Calculated properties

orthorhombic CaCl2(010) on a tetragonal CuGaSe2(101) substrate was studied in r²SCAN+rVV10, where its work per unit area to separate the interface into two free surfaces equals 0.455 J/m2, its closest atomic contact across the interface equals 2.29 Å and its interface dipole potential equals 0.478 eV.

P63cm YInO3(10-10) on Fm-3m PbSe(100) was studied in r²SCAN+rVV10, where its work per unit area to separate the interface into two free surfaces equals 1.23 J/m2, its closest atomic contact across the interface equals 2.34 Å and its interface dipole potential equals -0.811 eV.

Within r²SCAN+rVV10, P63/mcm Ta5N6(0001) on Pm-3m NdCd(111) is found to have a work per unit area to separate the interface into two free surfaces of 3.29 J/m2, a closest atomic contact across the interface of 2.58 Å and a Φ(Ta5N6) − Φ(NdCd) of 1.35 eV.

Within r²SCAN+rVV10, monoclinic BiS2(10-1) on a rhombohedral YOF(01-12) substrate is found to have a work per unit area to separate the interface into two free surfaces of 0.498 J/m2, a closest atomic contact across the interface of 2.22 Å and an interface dipole potential of 1.00 eV.